formula, space group, functional, 400–700 nm absorption cross section per volume of a sphere in water in the small-particle limit [μm²/μm³], 700–1350 nm absorption cross section per volume of a sphere in water in the small-particle limit [μm²/μm³]
tetragonal Ag3AsSe4, "I-42m, #121", r2SCAN+rVV10, 7.6, 6.9